[LAK on r2SCAN geometries] InGaZnO4 (R3m) with Pb on 25% of the In sites (3.1×10²¹ cm⁻³), crystal with Ga and Zn in separate layers, periodic array of neutral dopants, at the undoped r2SCAN lattice, no spin-orbit coupling (remark: not checked against measurements; its carriers are neither clearly free nor bound): mean energy of the minority-spin Pb s level in the conduction band (above the valence band edge) = 2.21 eV, bottom of the minority-spin Pb s level in the conduction band (above the valence band edge) = 1.43 eV, top of the minority-spin Pb s level in the conduction band (above the valence band edge) = 2.51 eV, filling of the minority-spin Pb s level in the conduction band = 15 %, share on Pb of the minority-spin Pb s level in the conduction band = 36 %